{"formula": "the second transition state in the aqueous cleavage of the Si-F bond of Si(OH)3-F by acid hydrolysis with H3O⁺", "case": "2 further explicit waters, etchant at 1 mol/L, associative path; at this point: Si-F breaks and 2 H transfers", "xc": "ωB97M-V/SMD//B3LYP-D4", "Si-F Wiberg bond order (bond to the leaving group)": 0.19, "partial charge on the central Si from IAO population analysis [e]": 1.95, "charge of the departing F atom in the intrinsic atomic orbital basis [e]": -0.54}
{"formula": "Ru(0001) surface with a (2×2) overlayer of O in hcp hollows at 0.25 ML coverage", "case": "gain peak (mostly the umbrella of CH3 bonded to Al) in the infrared difference spectrum (after less before, reacting groups only, field normal to the surface, 20 cm-1 line width) of the step AlMe3 → AlMe2* + Me*, 1.0 nm² surface cell", "xc": "r²SCAN+rVV10", "remark": "not checked against measurements; the product may have lower forms", "IR band strength gained per cell, quoted for a single line with the same peak height [km/mol]": 5.0}
{"formula": "CH3C(CH2)NH2* → CH2C(CH2)NH2* + H* step on the (001) face of Al/Cu-terminated η2-CuAl, indexed with b < c < a", "xc": "optB88-vdW//rev-vdW-DF2", "remark": "not checked against measurements", "surface reaction energy ΔE, each adsorbate in its own cell [eV]": 0.26}
{"formula": "pristine tungsten (110) substrate", "case": "surface W atom (bonded to 10 W, and to N of the adsorbate; 0.1 Å above the adsorbate-free surface's top heavy atom; one of 4 alike) beside the adsorbed product of the step Ta(NMe2)5 → Ta(NMe2)4* + NMe2*, coverage = 0.88/nm2", "xc": "PBEsol ΔSCF on r²SCAN+rVV10 geometries", "remark": "its lab check passed, but had no case like this; the product may have lower forms", "W 4f7/2 binding energy (referenced to the Fermi level, calibrated to one measured line) [eV]": 31.29, "W 4f7/2 core-level shift with respect to the substrate line [eV]": -0.10}
{"formula": "RhF6 on Rh(111) with 23.8 preadsorbed B atoms per nm²", "case": "supercell area of 1.01 nm²", "xc": "optB88-vdW//rev-vdW-DF2", "remark": "the same calculation in rev-vdW-DF2 missed its lab check on clean surfaces; the surface itself rearranges; the layer rearranges into a lower form than its reference; an adsorbed state may be short-lived; the layer has a lower arrangement that the search missed", "E_ads (negative if bound) [eV]": -7.50}
{"formula": "MoC", "sg": "P-6m2", "case": "Ni migration by the vacancy mechanism, on C's site, paired with a vacancy of C, rich limits set by the pure elements or spontaneous vacancies, ignoring other compounds", "xc": "r²SCAN", "remark": "this method missed its lab check; diffusion in real samples may be far faster", "Ea for diffusion, equilibrium cv, Mo-rich [eV]": 3.41, "Ea for diffusion, equilibrium cv, C-rich [eV]": 3.83}
{"formula": "ordered Hf0.5Zr0.5O2", "sg": "Pc", "case": "Ti-for-Hf substitution complexed with a La-for-Zr substitution, polar orthorhombic phase, Hf and Zr in alternate (001) planes, charge 0, spin 1/2, about C1 symmetry, nucleus: O with 2 Zr at 2.05 to 2.18 Å and 1 Hf at 2.11 Å, 2.62 Å from the atom with the most spin", "xc": "r²SCAN on HSE06 geometries", "remark": "a lower, rearranged state exists; the sign means little, as η is near 1", "CQ(¹⁷O) [MHz]": 0.75}
{"formula": "amorphous multicomponent oxide with In, Ga and Zn cations in a mole ratio of 2:1:1", "case": "Ga atom (bonded to 5 O; 3.08 Å from the defect) at an O vacancy holding one H (charge +1; as H on metal; the missing O was bonded to 3 In; nearest metals In at 1.9 Å, In at 2.1 Å, In at 2.3 Å, In at 3.1 Å and Ga at 3.3 Å)", "xc": "HSE06 on r²SCAN geometries", "remark": "such values missed their lab check; a learned potential made the glass", "C_Q (e²qQ/h) of ⁷¹Ga [MHz]": 15.7}
{"formula": "clean β-Ga2O3(010) surface", "case": "Si atom (in SiH3; bonded to 3 H, and to O of the surface) of reacted SiH4 (split into SiH3 (on O) and H (on Ga)), coverage = 0.73/nm2", "xc": "HSE06 ΔSCF on r²SCAN+rVV10 geometries", "remark": "not checked against measurements; the surface is metastable, as it has a lower form; other products may be lower", "XPS chemical shift of Si 2p3/2 vs. Si bonded to 4 H in SiH4(g) [eV]": 0.08}
{"formula": "amorphous multicomponent oxide with In, Ga and Zn cations in a mole ratio of 3:2:1", "case": "O atom (bonded to 3 In and 1 Ga at 1.87 to 2.30 Å), quenched structure 4, no defects", "xc": "LAK on r²SCAN geometries", "remark": "such values missed their lab check; a learned potential made the glass", "¹⁷O C_Q [MHz]": 2.51}
{"formula": "α-cristobalite SiO2(101) with 4.9 single silanols per nm²", "case": "band of the Si-O stretch of OH bonded to Si (mixed with the motion of the slab's own bonds; one mode per cell) at the reacting site after the step O-HfCl3* + H2 → O-HfHCl2* + HCl (earlier: HfCl4 binds at O-H and loses Cl as HCl), 1.6 nm² cell", "xc": "r²SCAN+rVV10", "remark": "such values missed their lab check in r2SCAN+rVV10; the product may have lower forms", "harmonic frequency [cm-1]": 927, "harmonic wavenumber after deuteration (H → D) [cm-1]": 904}
{"formula": "initially bare CoSi2(111), ending in a Si-Co-Si trilayer, after adsorbing 12.8 Br per nm²", "case": "removal of one surface atom as SiBr4(g), 1.10 nm² cell", "xc": "rev-vdW-DF2//r²SCAN+rVV10", "remark": "not checked against measurements; a rebuilt layer, which a real surface needn't reach; an upper bound", "minimum removal energy over the sites sampled, any ligands coming from the surface [eV]": 0.21}
{"formula": "a shorted capacitor of polar (Pca21) HfO2 (001) between W(110) electrodes", "case": "8 cation planes thick, bcc W strained to fit the film, abrupt single-domain model, polarization counted from cubic fluorite, with 1 O added for each outermost cation at its top interface, polarized away from the top interface", "xc": "RPBE on r²SCAN+rVV10 geometries", "remark": "not checked against measurements; includes any change in the interface's reconstruction", "excess-oxygen formation energy at the initially stoichiometric interface (uncorrected, chemical potential set by O2 at 0 K) [eV per O added]": -3.34}
{"formula": "bare In0.5Ga0.5As(110) surface", "case": "C atom (bonded to 3 H and C) of intact adsorbed EtSH, coverage = 0.69/nm2", "xc": "HSE06 ΔSCF on r²SCAN+rVV10 geometries", "remark": "its lab check passed, but had no case like this; the alloy is an ordered stand-in", "BE(C 1s) relative to E_vac of the surface prior to adsorption (single-line experimental calibration) [eV]": 290.20}
{"formula": "SiMe4 adsorbed on bare GaAs(110)", "case": "associative (non-dissociative) adsorption at 0.74 nm⁻²", "xc": "r²SCAN+rVV10", "remark": "this method missed its lab check", "adsorption energy E_ads (negative = exothermic) [eV]": -0.47}
{"formula": "Al-terminated γ-TiAl(110) with subsurface interstitial Si", "case": "indices of the four-atom cell, 1.5 Si atoms/nm², most stable site up to 2.15 Å deep", "xc": "rev-vdW-DF2", "remark": "this method missed its lab check on pure metals; a whole plane shifted sideways, so it may depend on the slab's size; metastable, as a structure with a displaced host atom lies over 1 eV lower; reference state: metastable, as a structure with a displaced host atom lies lower", "energy relative to adsorbed Si [eV]": 1.89}